Calculations on a 2D sheet of ordered ZrSe0.5S1.5 with GFN1-xTB (tight binding) (remark: doubtful: the cell and its end members may not have kept one structure) yield a mixing energy relative to isostructural ZrS2 and ZrSe2 sheets of -15.77 meV per atom.